First-principles data

| Compound | Symmetry | Method | Atomic volume [A^3/atom] |
|---|---|---|---|
| In2AlGaP2As2 | Pm | SevenNet-0 (machine-learned potential) | 24.7 |
| CuInSSe | P3m1 | DFT (PBEsol) | 22.6 |
| Ag5Cl3Br2 | Immm | DFT (PBEsol) | 21.2 |
| Cd2SSe | Pmn21 | DFT (LDA) | 25.9 |
| yttrium oxyiodide | P4/nmm | r2SCAN+D3(BJ) | 23.7 |
| ZnZrO3 | R3c | SevenNet-l3i5+D3(BJ) (machine-learned potential) | 11.9 |
| Li3Mg5 | Im-3m | PET-MAD-S 1.6 (machine-learned potential) | 20.8 |
| SnPbS2 | P4/mmm | DFT (PBEsol) | 24.8 |
| YScAl2O6 | R32 | DFT (r2SCAN) | 9.8 |
| Mg3Sc | P63/mmc | r2SCAN+rVV10 | 22.6 |
| GaSc2AlN4 | Pm | DFT (PBE) | 12.7 |
| CuAgTi3TeP6O24 | R3 | MACE-MPA-0 (machine-learned potential) | 13.6 |